First-principles data

1. O-site N near the a-HfO<sub>2</sub>/a-In<sub>3</sub>GaZn<sub>2</sub>O<sub>8</sub> interface, 2.6 Å into the amorphous In3GaZn2O8 from interface 1: DFT-r2SCAN (remark: one site in one model; a metastable level in HSE06; the glass itself may hold the carrier; the same calculation in HSE06 missed its lab check) E<sub>t</sub> − E<sub>v</sub> (0/-1), a-In<sub>3</sub>GaZn<sub>2</sub>O<sub>8</sub> 0.55 eV